Computed values

- Ir adatom on F-precovered (5.1 per nm²), Si-terminated IrSi(011) (axes b < a < c), A = 1.57 nm²: RPBE//rev-vdW-DF2 (remark: the same calculation in rev-vdW-DF2 missed its lab check on clean surfaces; the surface itself rearranges) formation energy relative to the Ir bulk phase 1.17 eV, coverage-induced change in adsorption energy from the clean surface (positive if weaker) 0.09 eV
- an O vacancy near the interface of HfO2/SiO2 on Si(001) (model 2), 4.6 Å into the amorphous HfO2 from interface 3, the second interface of SiO2 with HfO2, at a site bonded to 3 Hf: HISS (remark: one site in one model; not converged with the cell's size; a lower structure may be missing; the same calculation in HSE06 missed its lab check) effective correlation energy U_eff at charge state +1 -0.14 eV
- Ti3SiC2 (titanium silicon carbide) (P6_3/mmc, hexagonal), V_Ti–H complex, lowest in energy of the symmetry-distinct Ti sites, H–Ti coordination number 3, one Si atom shifted from Si site to Ti site: r2SCAN+rVV10 on rescaled r2SCAN geometries (remark: not checked against measurements; the lone vacancy reconstructs, with one Si atom moved from its own site to a site of Ti) binding energy of interstitial hydrogen to the vacancy excluding ZPE (positive for attraction) 1.35 eV, trapping energy of interstitial hydrogen at the vacancy (positive if trapping is favourable, including r2SCAN zero-point energy) 1.28 eV
- amorphous In-Ga-Zn oxide (In:Ga:Zn = 1:4:1), O atom (neighbours Ga at 1.80 Å (which has 4 O), Ga at 1.86 Å (4 O), In at 2.50 Å (6 O)), defect-free, quenched sample 1, 1 eV broadening, energy scale calibrated to ZnO's measured peak: r2SCAN with a full core hole (remark: such values missed their lab check; a learned potential made the glass) onset energy of the oxygen K-edge NEXAFS spectrum at the 0.25 Mb level 532.09 eV, center of mass of the O K-edge XAS spectrum between 528 and 548 eV 538.27 eV, O K-edge XANES peak energy (peak 1 of 4) 533.9 eV, energy of the 2nd of 4 peaks in the O K-edge XANES 537.0 eV, hν at O K-edge XAS peak 3 of 4 542.2 eV, location of the 4th of 4 maxima in the O K-edge absorption cross-section 546.1 eV
- amorphous In-Ga-Zn-O (In:Ga:Zn = 10:1:1), O atom (bonded to 4 In; 3.10 Å from the defect) at interstitial H (charge -1; as H on metal; nearest metals In at 1.7 Å, In at 2.0 Å, In at 3.1 Å, In at 3.5 Å and Ga at 3.7 Å): HSE06 on r2SCAN geometries (remark: such values missed their lab check; a learned potential made the glass; usually not the lowest form at this charge; the sign means little, as η is near 1) ¹⁷O quadrupole coupling constant (C_Q) 1.35 MHz
- β-silicon nitride, Ti-vacancy pair (Ti_Si–V_N), N sublattice position coordinated by 3 Si atoms, mean separation 1.73 Å, total spin magnetization 0 μB (charge state +1), 1 μB (charge state 0): HISS (remark: this method missed its lab check) transition level ε(+/0) measured from the VBM 2.16 eV, transition level ε(+/0) measured down from the CBM 4.46 eV
- P substituting for In near the pseudomorphic In0.5Ga0.5As/InP(001) interface, 1.0 Å from interface 1 on the InP side, at a site with 2 As and 2 P nearest neighbours: HISS (remark: one site in one model; shallow levels aren't counted) stable defect charge at EF − EV = 0, with EV that of In0.5Ga0.5As 2 e, thermodynamically stable charge state at EF = E_CBM in In0.5Ga0.5As 0.00 e
- Si(OEt)4 adsorbed on Si(111), with one Cl on each top Si atom, undissociated, 0.87 molecules/nm²: HSE06-D3//r2SCAN+rVV10 (remark: not checked against measurements) electronic adsorption energy ΔE_ads, exothermic negative -0.67 eV
- HF/H3PO4-induced Si–N scission in Si(CH3)(OH)2-NHSiH3 (a cluster mimicking SiCN) in aqueous medium, microsolvated by 3 additional H2O, c(preassociated etchant) = 1 mol/L, associative path: LC-ωPBE-D3(BJ)/SMD//B3LYP-D4 (remark: this method missed its lab check) ΔG of the reactant complex vs. separated reactants (25 °C) 10.7 kJ/mol, Gibbs free energy difference ΔG at 25 °C of transition state 1 (Si-F formation accompanied by H transfer) with respect to the sum of the isolated reactants 34.8 kJ/mol, free energy of the adduct intermediate relative to the isolated reactants at 25 °C -6.8 kJ/mol, G(TS2) − G(separated reactants) for the Si–N bond-breaking step at 25 °C 0.4 kJ/mol, relative free energy of the product complex (PC) at 25 °C, with the sum of the isolated reactants set to zero -48.8 kJ/mol
- rock-salt magnesium oxide, B-F pair (B_Mg–F_O), charge 0, Cs symmetry, local vibrational mode: the 2nd highest of 2, an asymmetric O-B-O stretch: DFT-r2SCAN (remark: its lab check passed, but had no case like this) ¹¹B→¹⁰B isotope shift of the harmonic frequency for the defect's B atom 21.1 cm-1
- Ge(100)-(2×1) saturated with coadsorbed OH and H (one of each per dimer, OH in a same-side arrangement along the row), etch step (*Ge)2(*GeH)Ge(OH) + HF(g) + HF(g) → (*Ge)2GeF(OH) + *GeH2 + HF(g) (HF breaking the Ge-Ge dimer bond, with a second HF as the proton's relay), Ge with initial-state bonds to O at 1.80 Å and to Ge at 2.44, 2.45 and 2.51 Å, 2.51 Å bond cleaving, in a 1.28 nm² cell: r2SCAN+rVV10 ZPVE correction to ΔE_coads of the two molecules in the pre-reaction state 0.18 eV, zero-point energy correction to the reaction energy from separated reactants to separated products 0.00 eV
- BF2-OSi(OH)3 + H3PO4 reaction in water (B–O cleavage, borosilicate glass cluster model), associative attack at 1 molar etchant, with 3 more water molecules included explicitly: PBE0-D3(BJ)/SMD//B3LYP-D4 (remark: this method missed its lab check; no saddle was found, so a constrained structure stands in for it) G(TS2) − G(separated reactants) for B–O bond breaking with H transfer at 25 °C 36.7 kJ/mol